bare TiN(100) surface, reaction C2H5O* → C2H4O + H* at a full inhibitor layer of ethanol (bound by EtOH → C2H5O* + ½ H2; 6.7 per nm²), lateral cell area: 1.78 nm² | transition-state theory on r2SCAN+rVV10 (remark: this method missed its lab check on layers' densities and losses; a structure isn't fully relaxed; an approximate top, which may be no true saddle; other bonds change too; the reference surface relaxed to a lower form; the saddle may be that of another motion; with estimated vibrations) | log10 of the net rate per site in s⁻¹, ignoring competing reactions (150 °C): -20.4 | log10 of the net rate per site in s⁻¹, ignoring competing reactions (250 °C): -13.9 | log10 of the net rate per site in s⁻¹, ignoring competing reactions (350 °C): -9.5 | log10 of the net rate per site in s⁻¹, ignoring competing reactions (450 °C): -6.3